At the r²SCAN level, AgInW2O8 [C2/c] shows a C11 of 184 GPa, a C12 of 109 GPa, a C13 of 105 GPa, a C22 of 164 GPa, a C23 of 86.5 GPa and a C33 of 232 GPa.

According to r2SCAN+rVV10, KAlTe2 [C2/c] has a ⟨V_Bader⟩(K) of 23.5 Å^3, a ⟨V_Bader⟩(Al) of 8.1 Å^3 and a ⟨V_Bader⟩(Te) of 54.5 Å^3.